First-principles data

Li4MoO5 (space group P-1) | r2SCAN+U, harmonic | lowest optical phonon at Γ (negative if imaginary) by r2SCAN+U: 79 cm⁻¹ | highest phonon at Γ without the LO shift by r2SCAN+U: 822 cm⁻¹ | lowest phonon among the waves that double the cell (negative if imaginary) by r2SCAN+U: 50 cm⁻¹ | most imaginary phonon (negative, or 0 if there is none) by r2SCAN+U: 0 cm⁻¹ | top of the phonon spectrum by r2SCAN+U: 860 cm⁻¹ | mean phonon frequency by r2SCAN+U: 390 cm⁻¹
Li$_{2}$NiTiO$_{4}$ (space group P2/c, monoclinic) | harmonic phonons (r2SCAN+U, with PBEsol+U's Born charges) | lowest optical phonon at Γ (negative if imaginary) by r2SCAN+U: 140 cm⁻¹ | highest phonon at Γ without the LO shift by r2SCAN+U: 717 cm⁻¹ | lowest phonon among the waves that double the cell (negative if imaginary) by r2SCAN+U: 92 cm⁻¹ | most imaginary phonon (negative, or 0 if there is none) by r2SCAN+U: 0 cm⁻¹ | top of the phonon spectrum by r2SCAN+U: 768 cm⁻¹ | mean phonon frequency by r2SCAN+U: 379 cm⁻¹